[r2SCAN+rVV10 on rev-vdW-DF2 geometries] clean cobalt (0001) surface, ordered monolayer of the amine C12H27N (R-NH2 → RNH2*, R = dodecyl), surface density 4.76 molecules per nm², 1 in each cell (remark: this kind of calculation missed its lab check; such changes were mostly too negative): work function change upon coating = -3.04 eV
[RPBE on rescaled r2SCAN geometries] Ir (Fm-3m, #225), freestanding 1.11-nm-thick (111)-oriented thin film, slab of 5 atomic layers, ordered F adlayer (7.8 atoms/nm²) on the top surface, 300 K, transport along [10-1] (remark: not checked against measurements): ballistic conductance per unit width for a Fermi level shift of -0.2 eV = 21.0 G₀/nm, ballistic conductance per unit width for a Fermi level shift of -0.1 eV = 22.1 G₀/nm, ballistic conductance per unit width for a Fermi level shift of +0.1 eV = 19.6 G₀/nm, ballistic conductance per unit width for a Fermi level shift of +0.2 eV = 19.9 G₀/nm
[HSE06 on r2SCAN geometries] a-In–Ga–Zn–O with cation ratio In:Ga:Zn = 1:4:1, O atom (bonded to 2 Ga and 1 Zn; 3.44 Å from the defect) at an O vacancy holding two H (charge 0; as two H on metals; the missing O was bonded to 3 Ga; nearest metals Ga at 1.8 Å, Ga at 2.0 Å, Ga at 2.4 Å, Ga at 2.8 Å and Zn at 3.2 Å) (remark: such values missed their lab check; a learned potential made the glass): NQCC C_Q for ¹⁷O = 5.13 MHz
[r2SCAN + a Boltzmann size-effect model] half-Heusler MgPdSb (F-43m), (110) top surface, current along [1-10], single crystal with fully diffuse surfaces (remark: not checked against measurements; its bulk resistivity comes from a calculation that missed its lab check): square-wire resistivity at 295 K and 5 nm linewidth = 34.7 μΩ cm, square-wire resistivity at 295 K and 10 nm linewidth = 22.0 μΩ cm, square-wire resistivity at 295 K and 20 nm linewidth = 15.7 μΩ cm